Calculated properties

Q: What does r2SCAN meta-GGA give for Cl2CsI2Re [C2/c, #15]?
A: The magnetic moment is 0.00 μB/atom.

Q: What does r2SCAN meta-GGA give for Al2S3 [Cc]?
A: The magnetic moment is 0.00 μB/atom.

Task: estimate the r2SCAN meta-GGA result for As2CuEu2Ni [Pc, #7].
Answer: magnetic moment 2.23 μB/atom

Q: What does GGA-PBE give for NaMnVO4 [Cmcm]?
A: The magnetic moment is 0.00 μB/atom.

Task: estimate the r2SCAN+U result for CaCoF6K2 [P4/mmm, #123].
Answer: magnetic moment 0.00 μB/atom

Q: What does GGA-PBE give for V7Ir9 [I4/mmm]?
A: The magnetic moment is 0.10 μB/atom.

Task: estimate the r2SCAN meta-GGA result for S2Sn [P4_2/nmc, #137].
Answer: magnetic moment 0.00 μB/atom

Q: What does GGA-PBE give for high-temperature tetragonal NbO5P?
A: The magnetic moment is 0.00 μB/atom.

Q: What does GGA-PBE give for Ga4Ti3V [P4/mmm, #123]?
A: The magnetic moment is 0.00 μB/atom.

Q: What does GGA-PBE give for CaNi2Rh3 [P6/mmm, #191]?
A: The magnetic moment is 0.00 μB/atom.

Task: estimate the r2SCAN+rVV10 result for high-temperature Br6InLi3.
Answer: magnetic moment 0.00 μB/atom

Q: What does r2SCAN+rVV10 give for AcAlCl6 [R3, #146]?
A: The magnetic moment is 0.00 μB/atom.